According to PBEsol on r2SCAN geometries, the APB on (110) in RuAl (Pm-3m, #221) (with a shift of 1/2[1-11], after sliding sideways from the ideal structure, under 2% tensile biaxial strain in the plane) (remark: the same calculation in r2SCAN missed its lab check) has a fault energy per unit area of 626 mJ/m².
At the r2SCAN+SOC level, Ca3Hg2 (P4/mbm) (r2SCAN structure) shows a Sharvin conductance per unit area through the (001) plane of 0.349 ×10¹⁵ S/m², a Sharvin conductance per unit area through the (100) plane of 0.310 ×10¹⁵ S/m², a Sharvin conductance per unit area through the (110) plane of 0.319 ×10¹⁵ S/m², a Sharvin conductance per unit area through the (101) plane of 0.370 ×10¹⁵ S/m² and a Sharvin conductance per unit area through the (111) plane of 0.375 ×10¹⁵ S/m².
At the r2SCAN+rVV10 level, a freestanding nanosheet of polar Pmn2_1-phase HfO₂ with (110) faces and 5 cation layers (indexed on a 3.4 × 5.1 × 3.8 Å cell, with 4 H2O taken up on each face per 47 Å² cell) (remark: not checked against measurements) shows an average bond length in cation layer 1 from the surface (averaged over both surfaces) of 2.124 Å, an average bond length in cation layer 2 from the surface (averaged over both surfaces) of 2.129 Å and an average bond length in cation layer 3 from the surface (averaged over both surfaces) of 2.127 Å.
At the B2GP-PLYP-D3(BJ)//ωB97X-D3(BJ) level, the process e⁻ + Sn(SH)₃ → Sn(SH)₂ + SH⁻ (dissociative attachment, gas phase) (remark: not checked against measurements) shows a thermodynamic threshold energy at 0 K of -0.99 eV.